DFT results

## Y2AsTe2S in P-3m1
DFT (LDA) results
theoretical band-gap energy: 0.0 eV